{"compound": "α-LiAlH4", "space_group": "P21/c", "method": "r²SCAN", "bulk modulus divided by modulus of rigidity": 1.43, "longitudinal sound velocity [km/s]": 5.57, "S-wave velocity V_S [km/s]": 3.35, "Debye sound velocity v_D [km/s]": 3.71, "Debye temperature θ_D [K]": 493, "theoretical minimum κ_L [W m-1 K-1]": 1.4}